Simulation summary

| Compound | Space group | System | Method | Remark | Result |
|---|---|---|---|---|---|
| Sn2PtS3Se3 | Cm, monoclinic | - | PET-OMat-S (machine-learned potential) | doubtful: it includes the strain energy of another functional's geometry | heat of formation -0.4 eV per atom |
| ScCu2GaO4 | P-3m1, trigonal | Zn_Ga defect, 1 in 4 | GGA-PBEsol | - | total magnetic moment per cell 1 μ_B; largest local spin magnetic moment μ_spin 0.098 μ_B |
| Pt2SeTe3 | Cm | (010) surface, 8.0 Å film | r²SCAN | - | density of electronic states g(E) within roughly 0.2 eV on either side of the Fermi level 0.573 states/eV per atom |
| ordered Ga0.75Al0.25As | P3m1, trigonal | (11-20) face, 8.1 Å film | GGA-PBE | - | ionization energy 5.3 eV |
| NaMnH4 | Cmmm, orthorhombic | (010) face, 13.5 Å film | GGA-PBE | - | total magnetic moment per atom 0.5 μB/atom |
| ordered ZrSi0.5Ge0.5 | Pmn2_1, orthorhombic | (100) face, 9.6 Å film | r2SCAN+D3(BJ) | - | density of electronic states g(E) within roughly 0.2 eV on either side of the Fermi level 0.312 states/eV per atom |
| BaSrSnPbO6 | F-43m, cubic | - | GGA-PBEsol | - | average volume per atom 15 Å³ per atom |
| ScTiN2 | R-3m | neutral Sc vacancy, 28-atom cell, from the pure elements | GGA-PBEsol | - | defect formation enthalpy ΔH_f 4.7 eV |
| ordered In0.8Ga0.2Bi | I-4m2, tetragonal | - | r²SCAN | doubtful | density of electronic states g(E) within roughly 0.2 eV on either side of the Fermi level 0.081 states/eV per atom |
| HfSn2S5Se | P3m1 | - | HSE06@PBE | - | calculated largest spacing between adjacent energy levels near the Fermi level 1.542 eV; calculated ε(lowest unoccupied) − ε(highest occupied) 1.542 eV |
| LaCuAl3 | I4mm, tetragonal | (100) face, 6.5 Å film | PBE+D3(BJ) | doubtful: it includes the strain energy of another functional's geometry | E_surf 1.6 J m⁻² |
| Ni6Cu2AgIn3 | P-6m2, hexagonal | - | PET-OMat-S (machine-learned potential) | - | stiffness matrix element C44 31.89 GPa; largest normal-mode wavenumber at the simulation cell's Brillouin-zone center 285.9 1/cm; mixing energy relative to Ni2AgIn and Ni2CuIn in the P-6m2 structure 3.643 meV/atom; polycrystalline Poisson's ratio ν (Hill average) 0.338; speed of sound (longitudinal, polycrystalline) 4.534 km s⁻¹; polycrystalline transverse sound velocity 2.243 km s⁻¹ |
| Mo3CrN4 | P-6m2 | - | GGA-PBE | doubtful | stiffness matrix element C33 763.7 GPa; stiffness matrix element C44 198.7 GPa; polycrystalline Poisson's ratio ν (Hill average) 0.251; speed of sound (longitudinal, polycrystalline) 8.522 km s⁻¹; polycrystalline transverse sound velocity 4.915 km s⁻¹; θ_D from elastic constants 764.3 K |
| TaReS2Te2 | Imm2 | neutral S-on-Re antisite, 24-atom cell | GGA-PBE | - | density of electronic states g(E) within roughly 0.4 eV on either side of the Fermi level 0.397 states/eV per atom |
| Na2Ti2Sb2O | I4/mmm, tetragonal | Mg_Na defect, 1 in 10 | SevenNet-0 (machine-learned potential) | doubtful: it relaxed to a cell whose proportions differ from the given one's by over 8% | ΔE_sub 0.3 eV |
| Ru2Co4PtGe2Si2 | P3m1, trigonal | - | GGA-PBEsol | - | total magnetic moment per atom 0.1 μB/atom |